Computed values

When AuAl$_{3}$In$_{2}$Se$_{8}$ [#81] is calculated with mBJ, the CBM effective mass is 0.25 m_e.
We ran PET-OMAD-S (machine-learned potential) on Ta$_{5}$Ge$_{2}$C$_{3}$ [#166] and found that its compression modulus is 213 GPa.